- Ti3WRu4 (space group R-3m, rhombohedral), Ru_Ti⁰ (site 2 of 2), simulation box of 32 atoms: HSE06 DOS within ~0.4 eV of EF 0.354 states/eV per atom